We ran r2SCAN meta-GGA on La(SeO3)F (space group P21/c, no. 14) and found that its elastic constant (C46) is -5.1 GPa.

When AgAu2Al2 (space group P-1) is calculated with r2SCAN meta-GGA, the elastic constant (C11) is 156 GPa, the elastic constant (C12) is 95.0 GPa, the elastic constant (C13) is 75.6 GPa, the elastic constant (C22) is 189 GPa, the elastic constant (C23) is 102 GPa and the elastic constant (C33) is 150 GPa.

We ran r²SCAN+rVV10 on In5P3S3 (space group Pmm2) and found that its elastic constant (C44) is 18.7 GPa, its elastic constant (C55) is 30.6 GPa and its elastic constant (C66) is 5.3 GPa.

When neodymium sesquisulfide (space group Pnma, no. 62) is calculated with r2SCAN meta-GGA, the elastic constant (C11) is 113 GPa, the elastic constant (C12) is 56.2 GPa, the elastic constant (C13) is 60.0 GPa, the elastic constant (C22) is 152 GPa, the elastic constant (C23) is 52.5 GPa and the elastic constant (C33) is 121 GPa.

We ran r²SCAN+U on La2MnO5 (space group P21/c, no. 14) and found that its elastic constant (C11) is 159 GPa, its elastic constant (C12) is 89.4 GPa, its elastic constant (C13) is 127 GPa, its elastic constant (C22) is 206 GPa, its elastic constant (C23) is 95.2 GPa and its elastic constant (C33) is 285 GPa.

When Y2Fe2Si2B (space group C2/m, no. 12) is calculated with r2SCAN meta-GGA, the elastic constant (C44) is 62.2 GPa, the elastic constant (C55) is 83.3 GPa, the elastic constant (C66) is 93.0 GPa, the elastic constant (C15) is -32.9 GPa, the elastic constant (C25) is -3.3 GPa and the elastic constant (C35) is 18.2 GPa.

When ZnIn5S8 (space group F-43m, no. 216) is calculated with r2SCAN meta-GGA, the elastic constant (C11) is 84.9 GPa, the elastic constant (C12) is 61.7 GPa and the elastic constant (C44) is 27.6 GPa.

When RuPdPt2 (space group P4/mmm, no. 123) is calculated with r2SCAN meta-GGA, the elastic constant (C11) is 410 GPa, the elastic constant (C12) is 172 GPa, the elastic constant (C13) is 205 GPa, the elastic constant (C33) is 342 GPa, the elastic constant (C44) is 116 GPa and the elastic constant (C66) is 100 GPa.

When Hf3B4 (space group Immm, no. 71) is calculated with r2SCAN meta-GGA, the elastic constant (C44) is 215 GPa, the elastic constant (C55) is 219 GPa and the elastic constant (C66) is 230 GPa.

When Ba3MoN4 (space group Pbca) is calculated with r2SCAN meta-GGA, the elastic constant (C11) is 90.1 GPa, the elastic constant (C12) is 22.4 GPa, the elastic constant (C13) is 40.5 GPa, the elastic constant (C22) is 68.2 GPa, the elastic constant (C23) is 36.3 GPa and the elastic constant (C33) is 105 GPa.

We ran r2SCAN meta-GGA on Er2Al (space group Pnma) and found that its elastic constant (C44) is 43.5 GPa, its elastic constant (C55) is 25.4 GPa and its elastic constant (C66) is 46.7 GPa.

When PbCu2O2 (space group C2/c, no. 15) is calculated with r2SCAN meta-GGA, the elastic constant (C44) is 22.9 GPa, the elastic constant (C55) is 25.1 GPa, the elastic constant (C66) is 18.0 GPa, the elastic constant (C15) is -21.0 GPa, the elastic constant (C25) is -13.2 GPa and the elastic constant (C35) is -8.2 GPa.

When Co3Mn3Sn2O16 (space group Cm, no. 8) is calculated with r²SCAN+U, the elastic constant (C11) is 280 GPa, the elastic constant (C12) is 95.6 GPa, the elastic constant (C13) is 95.1 GPa, the elastic constant (C22) is 286 GPa, the elastic constant (C23) is 94.7 GPa and the elastic constant (C33) is 205 GPa.

We ran r2SCAN meta-GGA on Ca2CuZn2As3 (space group P63/mmc, no. 194) and found that its elastic constant (C11) is 153 GPa, its elastic constant (C12) is 42.0 GPa, its elastic constant (C13) is 31.0 GPa, its elastic constant (C33) is 107 GPa and its elastic constant (C44) is 33.2 GPa.

When PrPtGa (space group Pnma) is calculated with r2SCAN meta-GGA, the elastic constant (C11) is 132 GPa, the elastic constant (C12) is 76.3 GPa, the elastic constant (C13) is 82.4 GPa, the elastic constant (C22) is 166 GPa, the elastic constant (C23) is 107 GPa and the elastic constant (C33) is 144 GPa.

We ran r²SCAN+rVV10 on La6Ge2AsS3 (space group C2/m, no. 12) and found that its elastic constant (C44) is 69.0 GPa, its elastic constant (C55) is 34.0 GPa, its elastic constant (C66) is 33.0 GPa, its elastic constant (C15) is 18.9 GPa, its elastic constant (C25) is -7.9 GPa and its elastic constant (C35) is -4.7 GPa.

When double perovskite Sm2NiMnO6 is calculated with r²SCAN+U, the elastic constant (C46) is 0.5 GPa.

When C17H15BrO (space group C2, no. 5) is calculated with r²SCAN+rVV10, the elastic constant (C44) is 5.0 GPa, the elastic constant (C55) is 6.2 GPa, the elastic constant (C66) is 3.6 GPa, the elastic constant (C15) is 4.3 GPa, the elastic constant (C25) is 0.2 GPa and the elastic constant (C35) is -3.3 GPa.

We ran r2SCAN meta-GGA on EuAu (space group Pnma) and found that its elastic constant (C44) is 25.0 GPa, its elastic constant (C55) is 18.5 GPa and its elastic constant (C66) is 29.9 GPa.

When LaCu4Si3 (space group P4/mmm, no. 123) is calculated with r2SCAN meta-GGA, the elastic constant (C11) is 210 GPa, the elastic constant (C12) is 58.8 GPa, the elastic constant (C13) is 77.4 GPa, the elastic constant (C33) is 210 GPa, the elastic constant (C44) is 53.6 GPa and the elastic constant (C66) is 52.8 GPa.

When ordered W0.8Mo0.2Cr (space group P4/mmm, no. 123) is calculated with r2SCAN meta-GGA, the elastic constant (C11) is 527 GPa, the elastic constant (C12) is 162 GPa, the elastic constant (C13) is 162 GPa, the elastic constant (C33) is 525 GPa, the elastic constant (C44) is 116 GPa and the elastic constant (C66) is 117 GPa.

We ran r2SCAN meta-GGA on Cd2(SO4)(OH)2 (space group C2/c, no. 15) and found that its elastic constant (C46) is 0.1 GPa.

When Sr4Mg3Pd2 (space group C2/m) is calculated with r2SCAN meta-GGA, the elastic constant (C46) is -3.5 GPa.

We ran r2SCAN meta-GGA on Pd4CuAl (space group C2/m, no. 12) and found that its elastic constant (C46) is 7.9 GPa.